Relaxed structures from a DFT study of Ti(OiPr)4 adsorbed on Si0.5Ge0.5(100)-(2×1), with one Cl on each dimer atom

They can include metastable forms and reference structures, such as a clean host or a free molecule. Learned potentials proposed many of the starting structures, and made any amorphous part.

A slab (C12Cl16Ge56H60O4Si56Ti), relaxed in r2SCAN+rVV10 with the first 64 atoms held:
205
Lattice="15.6507 0 0 0 15.6507 0 0 0 35" pbc="T T F"
H 3.107 1.948 5.04
H 12.512 1.946 5.008
H 0.803 1.963 5.042
H 4.72 1.97 5.039
H 7.02 1.961 5.039
H 8.599 1.957 5.013
H 10.968 1.97 5.013
H 14.876 1.956 5.012
H 0.782 5.863 5
H 3.145 5.868 5.019
H 4.719 5.871 5.035
H 7.013 5.864 5.027
H 8.603 5.864 5.006
H 10.963 5.868 5.009
H 12.541 5.868 5.04
H 14.838 5.865 5.027
H 0.774 9.782 5.013
H 3.142 9.795 5.013
H 4.686 9.771 5.008
H 7.051 9.782 5.012
H 8.629 9.788 5.042
H 10.932 9.774 5.04
H 12.545 9.795 5.039
H 14.845 9.786 5.039
H 0.778 13.689 5.006
H 3.138 13.694 5.009
H 4.716 13.693 5.04
H 7.013 13.69 5.027
H 8.608 13.689 5
H 10.97 13.694 5.019
H 12.544 13.696 5.035
H 14.838 13.69 5.027
Si 1.956 1.956 5.954
Si 5.869 1.956 5.954
Ge 9.782 1.956 5.954
Ge 13.694 1.956 5.954
Ge 1.956 5.869 5.954
Si 5.869 5.869 5.954
Ge 9.782 5.869 5.954
Si 13.694 5.869 5.954
Ge 1.956 9.782 5.954
Ge 5.869 9.782 5.954
Si 9.782 9.782 5.954
Si 13.694 9.782 5.954
Ge 1.956 13.694 5.954
Si 5.869 13.694 5.954
Ge 9.782 13.694 5.954
Si 13.694 13.694 5.954
Ge 1.956 0 7.337
Si 5.869 0 7.337
Si 9.782 0 7.337
Si 13.694 0 7.337
Si 1.956 3.913 7.337
Ge 5.869 3.913 7.337
Ge 9.782 3.913 7.337
Ge 13.694 3.913 7.337
Si 1.956 7.825 7.337
Si 5.869 7.825 7.337
Ge 9.782 7.825 7.337
Si 13.694 7.825 7.337
Ge 1.956 11.738 7.337
Ge 5.869 11.738 7.337
Si 9.782 11.738 7.337
Ge 13.694 11.738 7.337
Ge 7.823 0.005 8.719
Ge 0.024 3.917 8.736
Si 11.742 3.935 8.71
Si 3.893 3.96 8.699
Ge -0.001 7.828 8.717
Si 3.916 7.769 8.67
Si 11.766 7.795 8.682
Ge 7.848 11.743 8.737
Si 3.917 11.759 8.712
Si 11.719 11.786 8.698
Si 3.942 15.621 8.683
Si 11.74 15.594 8.668
Ge 7.82 3.952 8.781
Ge 7.792 7.795 8.758
Ge 15.645 11.777 8.78
Ge 15.619 15.62 8.756
Ge 11.762 1.93 9.986
Ge 3.945 1.954 9.99
Ge 3.938 9.755 9.993
Ge 11.768 9.779 9.987
Si 7.801 1.962 10.066
Si 15.627 1.953 10.059
Si 3.942 5.874 10.125
Si 7.797 9.781 10.059
Si 15.628 9.787 10.061
Si 11.767 13.7 10.122
Si 7.791 5.879 10.219
Ge 11.76 5.874 10.156
Ge 15.638 5.875 10.209
Ge 3.935 13.699 10.159
Ge 7.811 13.702 10.211
Si 15.617 13.705 10.217
Ge 1.951 1.931 11.367
Si 5.879 1.939 11.382
Ge 9.775 1.956 11.371
Si 13.699 1.961 11.371
Ge 1.946 9.774 11.374
Si 5.875 9.789 11.383
Ge 9.773 9.758 11.363
Si 13.705 9.762 11.373
Ge 2.012 5.873 11.594
Si 5.845 5.894 11.572
Ge 9.76 5.9 11.615
Si 13.687 5.869 11.628
Ge 1.935 13.725 11.616
Si 5.862 13.693 11.635
Ge 9.837 13.702 11.592
Si 13.67 13.722 11.566
Si 13.718 0.098 12.828
Si 13.666 3.817 12.833
Si 5.896 7.921 12.835
Si 13.709 7.914 12.847
Si 1.932 0.102 12.899
Si 5.882 0.088 12.855
Ge 9.773 0.089 12.94
Ge 1.984 3.816 12.919
Ge 5.836 3.838 12.873
Ge 9.825 3.832 12.932
Ge 1.938 7.908 12.946
Si 9.76 7.93 12.893
Si 5.843 11.645 12.855
Ge 9.809 11.644 12.913
Ge 1.992 11.654 12.93
Ge 13.662 11.663 12.858
Ge 3.917 0.732 14.095
Si 7.781 0.67 14.13
Si 15.634 0.668 14.079
Ge 11.798 0.78 14.121
Ge 7.819 3.139 14.139
Ge 15.601 3.137 14.085
Si 11.8 3.242 14.136
Si 7.817 8.489 14.085
Si 15.597 8.486 14.143
Ge 3.968 8.592 14.12
Ge 11.746 8.562 14.084
Ge 7.786 10.96 14.098
Si 11.748 11.019 14.136
Ge 15.634 10.956 14.131
Si 3.964 11.054 14.134
Si 3.919 3.193 14.153
Cl 11.859 3.984 16.035
Cl 7.818 7.763 16.005
Cl 7.749 15.602 16.048
Cl 15.613 15.602 15.999
Cl 3.933 3.876 16.083
Cl 15.538 3.856 16.116
Cl 11.784 7.792 16.099
Cl 15.53 7.762 16.056
Cl 7.776 11.657 16.148
Cl 11.761 11.705 16.065
Cl 3.981 11.76 16.055
Cl 3.928 15.612 16.118
Cl 11.831 0.033 16.151
Cl 7.82 3.84 16.189
Cl 3.997 7.849 16.155
Cl 15.607 11.671 16.175
H 10.034 5.766 17.556
H 13.51 9.773 17.724
H 1.053 5.371 18.164
O 11.833 5.856 18.485
C 10.421 5.83 18.583
O 14.781 5.835 18.609
H 10.227 7.981 18.648
C 13.526 9.693 18.819
H 10.38 3.691 18.866
H 0.029 9.543 18.852
H 11.436 10.199 19.017
H 15.568 3.374 19.118
C 0.424 5.471 19.061
O 13.303 8.341 19.149
H 15.064 11.181 19.105
H 12.534 11.587 19.12
C 9.902 7.11 19.219
C 9.994 4.59 19.349
Ti 13.281 6.564 19.325
H 8.81 7.106 19.257
C 14.89 10.126 19.326
H 8.905 4.519 19.393
H 1.042 7.511 19.41
C 12.402 10.538 19.394
C 0.354 4.13 19.772
C 1.011 6.56 19.944
H 1.351 3.797 20.07
H 10.282 7.204 20.241
H 2.027 6.303 20.25
H 10.385 4.63 20.369
H 14.95 9.985 20.408
H 12.398 10.464 20.484
H 15.381 4.217 20.665
H 0.4 6.685 20.843
O 13.221 6.162 21.072
H 12.291 8.429 22.166
H 14.06 8.427 22.174
C 13.163 6.481 22.444
H 11.029 6.249 22.611
C 13.174 7.988 22.635
H 11.943 4.755 22.877
H 14.062 6.054 22.912
C 11.934 5.831 23.056
H 13.17 8.242 23.697
H 11.902 6.006 24.133

A slab (C12Cl16Ge56H60O4Si56Ti), relaxed in r2SCAN+rVV10 with the first 64 atoms held:
205
Lattice="15.6507 0 0 0 15.6507 0 0 0 35" pbc="T T F"
H 3.107 1.948 5.04
H 12.512 1.946 5.008
H 0.803 1.963 5.042
H 4.72 1.97 5.039
H 7.02 1.961 5.039
H 8.599 1.957 5.013
H 10.968 1.97 5.013
H 14.876 1.956 5.012
H 0.782 5.863 5
H 3.145 5.868 5.019
H 4.719 5.871 5.035
H 7.013 5.864 5.027
H 8.603 5.864 5.006
H 10.963 5.868 5.009
H 12.541 5.868 5.04
H 14.838 5.865 5.027
H 0.774 9.782 5.013
H 3.142 9.795 5.013
H 4.686 9.771 5.008
H 7.051 9.782 5.012
H 8.629 9.788 5.042
H 10.932 9.774 5.04
H 12.545 9.795 5.039
H 14.845 9.786 5.039
H 0.778 13.689 5.006
H 3.138 13.694 5.009
H 4.716 13.693 5.04
H 7.013 13.69 5.027
H 8.608 13.689 5
H 10.97 13.694 5.019
H 12.544 13.696 5.035
H 14.838 13.69 5.027
Si 1.956 1.956 5.954
Si 5.869 1.956 5.954
Ge 9.782 1.956 5.954
Ge 13.694 1.956 5.954
Ge 1.956 5.869 5.954
Si 5.869 5.869 5.954
Ge 9.782 5.869 5.954
Si 13.694 5.869 5.954
Ge 1.956 9.782 5.954
Ge 5.869 9.782 5.954
Si 9.782 9.782 5.954
Si 13.694 9.782 5.954
Ge 1.956 13.694 5.954
Si 5.869 13.694 5.954
Ge 9.782 13.694 5.954
Si 13.694 13.694 5.954
Ge 1.956 0 7.337
Si 5.869 0 7.337
Si 9.782 0 7.337
Si 13.694 0 7.337
Si 1.956 3.913 7.337
Ge 5.869 3.913 7.337
Ge 9.782 3.913 7.337
Ge 13.694 3.913 7.337
Si 1.956 7.825 7.337
Si 5.869 7.825 7.337
Ge 9.782 7.825 7.337
Si 13.694 7.825 7.337
Ge 1.956 11.738 7.337
Ge 5.869 11.738 7.337
Si 9.782 11.738 7.337
Ge 13.694 11.738 7.337
Ge 7.823 0.003 8.719
Ge 0.024 3.916 8.735
Si 11.742 3.934 8.71
Si 3.894 3.96 8.699
Ge -0.001 7.827 8.716
Si 3.916 7.769 8.669
Si 11.766 7.795 8.681
Ge 7.848 11.742 8.737
Si 3.917 11.759 8.712
Si 11.718 11.785 8.698
Si 3.942 15.62 8.683
Si 11.74 15.593 8.668
Ge 7.819 3.951 8.781
Ge 7.793 7.795 8.758
Ge 15.646 11.777 8.779
Ge 15.619 15.618 8.755
Ge 11.763 1.929 9.985
Ge 3.945 1.953 9.99
Ge 3.939 9.755 9.991
Ge 11.767 9.779 9.986
Si 7.801 1.962 10.064
Si 15.628 1.952 10.056
Si 3.943 5.874 10.124
Si 7.798 9.78 10.062
Si 15.627 9.786 10.059
Si 11.767 13.699 10.122
Si 7.79 5.879 10.219
Ge 11.759 5.873 10.155
Ge 15.638 5.874 10.207
Ge 3.935 13.698 10.16
Ge 7.81 13.7 10.211
Si 15.617 13.704 10.217
Ge 1.951 1.93 11.367
Si 5.878 1.938 11.382
Ge 9.774 1.954 11.369
Si 13.701 1.959 11.368
Ge 1.947 9.776 11.37
Si 5.875 9.788 11.384
Ge 9.774 9.757 11.366
Si 13.704 9.762 11.37
Ge 2.012 5.871 11.591
Si 5.845 5.893 11.572
Ge 9.759 5.899 11.615
Si 13.686 5.866 11.624
Ge 1.934 13.724 11.617
Si 5.861 13.692 11.636
Ge 9.837 13.699 11.592
Si 13.671 13.719 11.566
Si 13.719 0.096 12.825
Si 13.668 3.815 12.829
Si 5.894 7.92 12.837
Si 13.703 7.912 12.839
Si 1.932 0.102 12.899
Si 5.882 0.088 12.855
Ge 9.771 0.087 12.937
Ge 1.983 3.816 12.919
Ge 5.836 3.837 12.873
Ge 9.825 3.83 12.929
Ge 1.938 7.909 12.938
Si 9.758 7.927 12.896
Si 5.841 11.644 12.856
Ge 9.81 11.642 12.919
Ge 1.991 11.653 12.93
Ge 13.659 11.66 12.859
Ge 3.917 0.733 14.095
Si 7.781 0.669 14.129
Si 15.633 0.667 14.079
Ge 11.798 0.775 14.114
Ge 7.819 3.138 14.137
Ge 15.6 3.137 14.086
Si 11.802 3.235 14.127
Si 7.814 8.487 14.087
Si 15.593 8.484 14.127
Ge 3.964 8.59 14.121
Ge 11.744 8.556 14.087
Ge 7.784 10.959 14.1
Si 11.749 11.013 14.142
Ge 15.632 10.955 14.132
Si 3.962 11.052 14.135
Si 3.919 3.193 14.152
Cl 11.877 3.971 16.025
Cl 15.534 7.744 16.033
Cl 7.816 7.762 16.006
Cl 7.75 15.602 16.046
Cl 15.612 15.599 15.998
Cl 11.83 0.029 16.145
Cl 3.928 3.881 16.081
Cl 15.548 3.851 16.123
Cl 11.789 7.788 16.102
Cl 7.773 11.658 16.148
Cl 11.78 11.687 16.074
Cl 3.979 11.757 16.056
Cl 3.928 15.613 16.118
Cl 7.82 3.838 16.187
Cl 3.981 7.841 16.153
Cl 15.608 11.668 16.177
H 10.09 5.679 17.512
H 1.471 5.816 17.57
H 13.768 9.583 17.688
C 10.464 5.689 18.546
O 11.879 5.715 18.47
H 10.412 3.537 18.72
C 1.558 5.845 18.656
H 10.287 7.836 18.743
C 13.759 9.51 18.784
H 2.492 5.354 18.939
O 14.821 5.755 18.887
H 0.15 8.82 18.882
H 0.349 4.105 18.98
H 1.61 6.89 18.974
H 11.837 10.465 18.987
H 15.626 10.575 19.032
H 13.212 11.584 19.021
O 13.218 8.252 19.121
C 10.024 4.412 19.243
H 8.837 6.939 19.228
C 9.93 6.933 19.239
H 8.935 4.344 19.273
C 0.378 5.151 19.317
C 15.183 9.615 19.303
C 12.86 10.601 19.341
Ti 13.245 6.481 19.401
H 10.405 4.4 20.268
H 10.26 6.955 20.283
H 15.19 9.522 20.392
H 12.859 10.57 20.432
C 0.484 5.175 20.832
O 12.948 6.188 21.145
H 1.392 4.664 21.158
H 0.522 6.209 21.188
H 15.274 4.689 21.289
H 11.833 8.533 21.707
C 12.498 6.603 22.416
H 13.473 8.521 22.366
H 11.476 6.215 22.542
C 12.465 8.119 22.494
H 13.409 4.904 23.384
H 14.41 6.364 23.376
C 13.39 5.989 23.481
H 12.08 8.445 23.462
H 13.027 6.244 24.479

A slab (C12Cl16Ge56H60O4Si56Ti), relaxed in r2SCAN+rVV10 with the first 64 atoms held:
205
Lattice="15.6507 0 0 0 15.6507 0 0 0 35" pbc="T T F"
H 3.107 1.948 5.04
H 12.512 1.946 5.008
H 0.803 1.963 5.042
H 4.72 1.97 5.039
H 7.02 1.961 5.039
H 8.599 1.957 5.013
H 10.968 1.97 5.013
H 14.876 1.956 5.012
H 0.782 5.863 5
H 3.145 5.868 5.019
H 4.719 5.871 5.035
H 7.013 5.864 5.027
H 8.603 5.864 5.006
H 10.963 5.868 5.009
H 12.541 5.868 5.04
H 14.838 5.865 5.027
H 0.774 9.782 5.013
H 3.142 9.795 5.013
H 4.686 9.771 5.008
H 7.051 9.782 5.012
H 8.629 9.788 5.042
H 10.932 9.774 5.04
H 12.545 9.795 5.039
H 14.845 9.786 5.039
H 0.778 13.689 5.006
H 3.138 13.694 5.009
H 4.716 13.693 5.04
H 7.013 13.69 5.027
H 8.608 13.689 5
H 10.97 13.694 5.019
H 12.544 13.696 5.035
H 14.838 13.69 5.027
Si 1.956 1.956 5.954
Si 5.869 1.956 5.954
Ge 9.782 1.956 5.954
Ge 13.694 1.956 5.954
Ge 1.956 5.869 5.954
Si 5.869 5.869 5.954
Ge 9.782 5.869 5.954
Si 13.694 5.869 5.954
Ge 1.956 9.782 5.954
Ge 5.869 9.782 5.954
Si 9.782 9.782 5.954
Si 13.694 9.782 5.954
Ge 1.956 13.694 5.954
Si 5.869 13.694 5.954
Ge 9.782 13.694 5.954
Si 13.694 13.694 5.954
Ge 1.956 0 7.337
Si 5.869 0 7.337
Si 9.782 0 7.337
Si 13.694 0 7.337
Si 1.956 3.913 7.337
Ge 5.869 3.913 7.337
Ge 9.782 3.913 7.337
Ge 13.694 3.913 7.337
Si 1.956 7.825 7.337
Si 5.869 7.825 7.337
Ge 9.782 7.825 7.337
Si 13.694 7.825 7.337
Ge 1.956 11.738 7.337
Ge 5.869 11.738 7.337
Si 9.782 11.738 7.337
Ge 13.694 11.738 7.337
Ge 7.823 0.004 8.716
Ge 0.023 3.919 8.737
Si 11.743 3.937 8.711
Si 3.893 3.961 8.699
Si 3.915 7.767 8.669
Si 11.767 7.794 8.683
Ge 15.648 7.827 8.719
Ge 7.848 11.741 8.735
Si 3.917 11.759 8.71
Si 11.719 11.784 8.697
Si 3.941 15.622 8.681
Si 11.741 15.596 8.668
Ge 7.82 3.954 8.781
Ge 7.793 7.794 8.758
Ge 15.645 11.775 8.78
Ge 15.618 15.622 8.757
Ge 11.765 1.934 9.986
Ge 3.944 1.954 9.989
Ge 3.937 9.754 9.987
Ge 11.769 9.777 9.988
Si 7.801 1.963 10.061
Si 15.626 1.957 10.061
Si 3.944 5.874 10.126
Si 7.8 9.779 10.06
Si 15.626 9.786 10.064
Si 11.769 13.699 10.117
Si 7.793 5.88 10.223
Ge 11.758 5.874 10.163
Ge 15.635 5.875 10.215
Ge 3.933 13.7 10.154
Ge 7.811 13.7 10.205
Si 15.618 13.705 10.214
Ge 1.951 1.932 11.368
Si 5.879 1.938 11.378
Ge 9.774 1.958 11.364
Si 13.7 1.968 11.377
Ge 1.948 9.779 11.371
Si 5.873 9.787 11.375
Ge 9.776 9.755 11.365
Si 13.702 9.762 11.378
Ge 2.013 5.873 11.595
Si 5.848 5.894 11.575
Ge 9.76 5.901 11.627
Si 13.683 5.868 11.64
Ge 1.935 13.726 11.614
Si 5.859 13.694 11.624
Ge 9.839 13.697 11.58
Si 13.673 13.719 11.561
Si 5.883 0.084 12.846
Si 13.722 0.096 12.819
Si 5.898 7.925 12.835
Si 5.841 11.646 12.836
Si 1.932 0.101 12.899
Ge 9.771 0.085 12.917
Ge 1.986 3.817 12.922
Ge 5.84 3.833 12.871
Ge 9.819 3.825 12.937
Si 13.664 3.818 12.857
Ge 1.944 7.912 12.94
Si 9.758 7.934 12.907
Si 13.702 7.916 12.858
Ge 9.812 11.645 12.907
Ge 1.993 11.658 12.93
Ge 13.66 11.665 12.86
Si 7.785 0.647 14.122
Ge 3.921 0.731 14.089
Ge 11.796 0.75 14.107
Si 15.633 0.662 14.081
Ge 7.814 3.117 14.143
Ge 15.608 3.134 14.097
Si 11.789 3.212 14.138
Si 7.811 8.511 14.088
Si 15.603 8.497 14.129
Ge 3.971 8.6 14.118
Ge 11.741 8.578 14.1
Ge 7.781 10.98 14.084
Ge 15.635 10.966 14.135
Si 3.968 11.061 14.127
Si 3.925 3.19 14.15
Si 11.747 11.04 14.15
Cl 7.796 7.818 16.02
Cl 15.57 7.781 16.047
Cl 3.995 11.769 16.049
Cl 7.779 15.527 16.013
Cl 15.606 15.587 15.997
Cl 15.592 3.834 16.145
Cl 3.949 3.867 16.081
Cl 11.801 3.899 16.067
Cl 11.749 7.82 16.13
Cl 7.748 11.746 16.1
Cl 11.751 11.759 16.059
Cl 3.942 15.624 16.119
Cl 11.812 15.599 16.109
Cl 7.796 3.8 16.198
Cl 4.008 7.862 16.152
Cl 15.607 11.666 16.181
H 9.821 10.22 17.604
H 5.819 13.844 17.551
H 9.736 1.388 17.707
O 7.584 13.607 18.512
C 6.189 13.817 18.586
H 6.379 0.315 18.692
C 9.868 10.458 18.676
C 9.751 1.454 18.795
H 12.004 10.165 18.769
H 5.726 11.719 18.801
O 9.994 11.862 18.789
H 7.719 10.456 18.876
H 11.694 0.571 18.986
O 10.29 14.766 18.966
H 10.074 2.459 19.076
H 11.056 8.718 19.148
H 8.733 1.301 19.164
H 8.478 8.895 19.223
C 5.904 15.155 19.247
C 11.104 9.803 19.267
C 8.586 9.976 19.334
C 5.526 12.661 19.314
Ti 9.18 13.385 19.33
H 4.83 15.348 19.284
C 10.682 0.408 19.383
H 4.444 12.804 19.36
H 11.181 10.035 20.332
H 5.912 12.592 20.335
H 6.294 15.154 20.269
H 8.594 10.217 20.4
C 10.734 0.481 20.901
O 8.883 13.348 21.092
H 11.12 1.45 21.225
H 9.732 0.35 21.317
H 11.379 15.348 21.3
H 11.141 12.473 22.128
H 9.966 11.153 22.224
C 9.106 13.114 22.462
C 10.244 12.123 22.641
H 7.508 11.684 22.658
H 7.017 13.362 22.947
H 9.395 14.074 22.912
C 7.814 12.634 23.102
H 10.476 11.99 23.7
H 7.948 12.488 24.176

A slab (C12Cl16Ge56H60O4Si56Ti), relaxed in r2SCAN+rVV10 with the first 64 atoms held:
205
Lattice="15.6507 0 0 0 15.6507 0 0 0 35" pbc="T T F"
H 3.107 1.948 5.04
H 12.512 1.946 5.008
H 0.803 1.963 5.042
H 4.72 1.97 5.039
H 7.02 1.961 5.039
H 8.599 1.957 5.013
H 10.968 1.97 5.013
H 14.876 1.956 5.012
H 0.782 5.863 5
H 3.145 5.868 5.019
H 4.719 5.871 5.035
H 7.013 5.864 5.027
H 8.603 5.864 5.006
H 10.963 5.868 5.009
H 12.541 5.868 5.04
H 14.838 5.865 5.027
H 0.774 9.782 5.013
H 3.142 9.795 5.013
H 4.686 9.771 5.008
H 7.051 9.782 5.012
H 8.629 9.788 5.042
H 10.932 9.774 5.04
H 12.545 9.795 5.039
H 14.845 9.786 5.039
H 0.778 13.689 5.006
H 3.138 13.694 5.009
H 4.716 13.693 5.04
H 7.013 13.69 5.027
H 8.608 13.689 5
H 10.97 13.694 5.019
H 12.544 13.696 5.035
H 14.838 13.69 5.027
Si 1.956 1.956 5.954
Si 5.869 1.956 5.954
Ge 9.782 1.956 5.954
Ge 13.694 1.956 5.954
Ge 1.956 5.869 5.954
Si 5.869 5.869 5.954
Ge 9.782 5.869 5.954
Si 13.694 5.869 5.954
Ge 1.956 9.782 5.954
Ge 5.869 9.782 5.954
Si 9.782 9.782 5.954
Si 13.694 9.782 5.954
Ge 1.956 13.694 5.954
Si 5.869 13.694 5.954
Ge 9.782 13.694 5.954
Si 13.694 13.694 5.954
Ge 1.956 0 7.337
Si 5.869 0 7.337
Si 9.782 0 7.337
Si 13.694 0 7.337
Si 1.956 3.913 7.337
Ge 5.869 3.913 7.337
Ge 9.782 3.913 7.337
Ge 13.694 3.913 7.337
Si 1.956 7.825 7.337
Si 5.869 7.825 7.337
Ge 9.782 7.825 7.337
Si 13.694 7.825 7.337
Ge 1.956 11.738 7.337
Ge 5.869 11.738 7.337
Si 9.782 11.738 7.337
Ge 13.694 11.738 7.337
Ge 7.823 0.003 8.717
Ge 0.023 3.918 8.737
Si 11.743 3.936 8.711
Si 3.894 3.959 8.699
Si 3.914 7.767 8.668
Si 11.767 7.795 8.682
Ge 15.648 7.829 8.719
Ge 7.849 11.742 8.736
Si 3.917 11.761 8.71
Si 11.719 11.786 8.698
Si 3.941 15.621 8.682
Si 11.741 15.595 8.668
Ge 7.82 3.951 8.781
Ge 7.793 7.794 8.757
Ge 15.645 11.777 8.781
Ge 15.618 15.621 8.758
Ge 11.765 1.932 9.988
Ge 3.945 1.952 9.99
Ge 3.936 9.755 9.985
Ge 11.769 9.778 9.987
Si 7.801 1.961 10.063
Si 15.627 1.956 10.061
Si 3.942 5.873 10.122
Si 7.8 9.779 10.059
Si 15.624 9.787 10.064
Si 11.768 13.7 10.121
Si 7.792 5.88 10.219
Ge 11.761 5.874 10.159
Ge 15.636 5.875 10.212
Ge 3.935 13.7 10.157
Ge 7.812 13.701 10.209
Si 15.616 13.705 10.217
Ge 1.951 1.932 11.369
Si 5.879 1.934 11.38
Ge 9.774 1.952 11.368
Si 13.701 1.967 11.376
Ge 1.947 9.779 11.369
Si 5.872 9.788 11.374
Ge 9.776 9.755 11.364
Si 13.7 9.764 11.381
Ge 2.013 5.871 11.594
Si 5.845 5.893 11.568
Ge 9.761 5.902 11.617
Si 13.685 5.869 11.635
Ge 1.935 13.726 11.614
Si 5.861 13.696 11.63
Ge 9.838 13.703 11.59
Si 13.67 13.721 11.567
Si 13.718 0.099 12.824
Si 13.668 3.82 12.85
Si 5.894 7.922 12.827
Si 5.838 11.645 12.839
Si 1.935 0.102 12.899
Si 5.887 0.086 12.858
Ge 9.776 0.089 12.938
Ge 1.986 3.816 12.924
Ge 5.835 3.835 12.864
Ge 9.822 3.83 12.925
Ge 1.944 7.911 12.936
Si 9.759 7.93 12.901
Si 13.702 7.915 12.856
Ge 9.812 11.644 12.908
Ge 1.994 11.657 12.927
Ge 13.656 11.665 12.867
Ge 3.92 0.73 14.095
Si 7.787 0.667 14.135
Si 15.634 0.66 14.077
Ge 11.802 0.764 14.126
Ge 7.815 3.137 14.13
Ge 15.607 3.131 14.098
Si 11.791 3.225 14.128
Si 7.809 8.495 14.079
Si 15.603 8.493 14.127
Ge 3.97 8.596 14.116
Ge 11.741 8.568 14.102
Ge 7.781 10.965 14.076
Ge 15.637 10.962 14.131
Si 3.966 11.057 14.129
Si 3.926 3.19 14.153
Si 11.741 11.03 14.155
Cl 11.805 3.941 16.046
Cl 7.789 7.789 16.003
Cl 15.571 7.778 16.045
Cl 3.987 11.767 16.048
Cl 15.608 15.577 15.991
Cl 11.832 0.008 16.143
Cl 15.585 3.824 16.148
Cl 3.95 3.871 16.081
Cl 11.751 7.804 16.127
Cl 4.004 7.851 16.147
Cl 7.751 11.681 16.115
Cl 11.738 11.749 16.068
Cl 3.938 15.611 16.119
Cl 7.782 15.619 16.058
Cl 7.786 3.858 16.171
Cl 15.613 11.655 16.181
H 13.65 13.435 17.529
H 9.739 1.883 17.605
H 8.067 13.643 18.3
H 9.75 11.696 18.447
C 13.455 13.537 18.607
C 9.804 1.71 18.689
O 12.103 13.925 18.738
H 14.17 15.571 18.693
H 11.896 2.232 18.778
O 10.044 0.331 18.87
H 7.667 1.482 18.901
H 12.994 11.44 18.859
H 6.79 12.626 18.995
H 15.419 14.349 18.996
H 10.797 3.591 19.068
H 8.496 10.648 19.133
C 10.957 2.526 19.249
H 8.247 3.133 19.167
H 14.694 11.847 19.151
C 7.618 13.297 19.235
C 14.372 14.61 19.169
C 8.475 2.078 19.328
C 13.665 12.191 19.28
C 9.267 11.383 19.376
H 7.225 14.167 19.764
Ti 10.888 14.71 19.833
H 10.016 10.908 20.011
C 8.666 12.589 20.078
H 14.211 14.718 20.243
H 11.045 2.364 20.326
H 8.516 1.89 20.404
H 13.46 12.277 20.35
O 9.695 13.495 20.414
H 8.207 12.265 21.022
O 11.701 15.435 21.257
H 13.942 0.297 22.525
C 11.817 15.591 22.657
H 11.587 0.992 22.881
H 13.5 14.262 22.85
H 9.802 14.916 23.051
C 13.251 15.303 23.069
H 11.028 13.65 23.158
C 10.82 14.7 23.377
H 13.384 15.473 24.138
H 10.883 14.852 24.456
